Simulation summary

Within PBE0-D3(BJ)/SMD//B3LYP-D4 with 12 explicit outer waters, the ligand exchange [Mn(H2O)6]³⁺ + Cl⁻ → [MnCl(H2O)5]²⁺ + H2O in water (remark: the same calculation in ωB97M-V/SMD missed its lab check; the method's mean absolute error on like measurements is 2.2 log units) is found to have a decadic logarithm of the complexation constant at 25 °C of 0.9.